Formula & Space group & Case & Theory & Heat of formation [eV atom⁻¹] & measured \\
\hline
AlSiCN & Pmc21 & - & r2SCAN & -0.93 & - \\
KVMoF$_6$ & Cm & - & r²SCAN+U & -2.94 & - \\
La$_2$ZnCoO$_6$ & R$\bar{3}$ & - & r2SCAN & -2.58 & - \\
lead hafnate (PbHfO$_3$) & Imma & - & HSE06 & -2.56 & - \\
Eu$_2$Pt$_2$In & C2/c & - & r2SCAN & -1.00 & - \\
indium zinc sulfide (ZnIn$_2$S$_4$) & P2$_1$/m & - & r²SCAN+rVV10 & -0.82 & - \\
La$_2$MnVO$_6$ & P2$_1$/c & - & HSE06 & -3.02 & - \\
Na$_2$WCl$_6$ & P2$_1$/c & - & r²SCAN+U & -1.52 & - \\
CaMg$_3$I$_8$ & P$\bar{3}$m1 & - & r²SCAN+rVV10 & -1.37 & - \\
6H-silicon carbide & - & - & r2SCAN & -0.30 & formation enthalpy = -65.2 kJ/mol (6H, 298 K) \\
simple cubic phosphorus & - & - & r²SCAN+rVV10 & 0.11 & P (red, triclinic): formation enthalpy = -17.6 kJ/mol (298 K) \\
BaSn$_4$Te$_5$ & R$\bar{3}$m & - & r2SCAN & -0.59 & - \\
Ta2GaC & R3m & - & r2SCAN & -0.58 & - \\
NdFeGe$_3$ & I4mm & - & r2SCAN & -0.40 & - \\
CaFe$_3$Ti$_4$O$_{12}$ & Im$\bar{3}$ & - & r²SCAN+U & -2.78 & - \\
TbAgO$_2$ & R$\bar{3}$m & - & r2SCAN & -2.48 & - \\
Ce$_2$Co$_2$Zn & Cmce & - & r2SCAN & -0.14 & - \\
OH$_3$F & R3m & - & PBE & -1.30 & - \\
Ca$_2$C$_3$ & C2/m & - & r²SCAN+rVV10 & -0.30 & - \\
TiMn2Au2 & I4/mmm & - & r2SCAN & -0.34 & - \\
CsCuF$_3$ & P4/mbm & - & r²SCAN+rVV10 & -2.40 & - \\
V$_3$B$_4$As$_2$ & P$\bar{3}$m1 & - & PBE & -0.56 & - \\
TlZrF$_6$ & Fm$\bar{3}$m & - & r2SCAN & -3.15 & - \\
Tl2Cd2Te3 & Cmc21 & - & r²SCAN+rVV10 & -0.42 & - \\
Be$_2$GaBS$_5$ & P1 & - & r2SCAN & -0.86 & - \\
LaRhO3 & Pnma & - & PBE & -2.11 & - \\
rubidium hexafluoroantimonate (RbSbF$_6$) & R$\bar{3}$ & - & HSE06 & -2.67 & - \\
NaCaAu$_2$Si$_2$ & P$\bar{6}$m2 & nonmagnetic calculation & r2SCAN & -0.50 & - \\
Li$_2$AgB$_2$ & P$\bar{3}$m1 & - & r2SCAN & -0.10 & - \\
CrThSe$_3$ & Pnma & - & r2SCAN & -1.51 & - \\
Hg2Cl & I4/mmm & - & r²SCAN+rVV10 & -0.46 & - \\
MgPtO3 & R-3 & - & vdW-DF-cx & -1.49 & - \\